Simulation summary

monoclinic K2NaInP2 (C2/c, no. 15), Sn(In), 1 in 4 | DFT-PBE | substitutional energy: 0.8 eV
rhombohedral HgZnS2 (R3m, no. 160) | HSE06@PBE | computed energy gap: 1.3 eV
monoclinic RuPdGe2 (P21, no. 4), (100) surface, 14.5 Å film | DFT-PBE (remark: doubtful: it includes the strain energy of another functional's geometry) | surface energy: 0.8 J/m²
tetragonal silicon diselenide (I-42d, no. 122), (110) surface, 6.0 Å film | DFT-PBE | mean nearest-neighbour (NN) spacing: 2.206 Å | vertical distance between the film's topmost and bottommost nuclei: 6.571 Å | shortest interatomic distance: 2.095 Å
copper, (111) surface, 16.8 Å film | DFT (LDA) | near-Fermi-level density of states (DOS, window half-width ≈ 0.2 eV): 0.323 states/eV per atom
orthorhombic cesium peroxide (Immm, no. 71), (010) surface, 6.4 Å film | DFT (r2SCAN) | mean nearest-neighbour (NN) spacing: 2.183 Å | vertical distance between the film's topmost and bottommost nuclei: 4.308 Å | shortest interatomic distance: 1.510 Å
rocksalt barium monoxide | DFT-PBE | isotropic aggregate VP: 4.538 km/s | S-wave velocity of the polycrystalline material: 2.558 km/s | elastic Debye temperature θD: 301.8 K; vs measured: longitudinal speed of sound 4.523 km/s (rock salt, 298 K, adiabatic, Hill average of single-crystal constants, ultrasonic pulse), transverse speed of sound 2.436 km/s (rock salt, single crystal, 298 K, Hill average from single-crystal constants, ultrasonic pulse), Debye temperature 297 K (rock salt, 296 K, from elastic constants, Hill average of single-crystal constants)
fcc cobalt | WC | magnetic moment per atom: 1.6 μB/atom; vs measured: saturation moment per atom 1.8 μB (fcc)
trigonal niobium subcarbide (P-3m1, no. 164), (11-20) surface, 4.7 Å film | DFT-PBE | computed energy gap: 0.0 eV; vs measured: bulk NbC0.5 (alloy, orthorhombic): band gap 0 eV (a metal, no gap)
monoclinic Ag4AuBi (C2, no. 5) | DFT (LDA) | computed energy gap: 0.0 eV
nickel disilicide, (111)-oriented film, about 9 Å thick, with W for the outermost Si | DFT-PBEsol | work function: 4.7 eV
WMoSi4, (010)-oriented film, about 8 Å thick ({001} on the underlying tetragonal axes) | PW91 | work function: 4.4 eV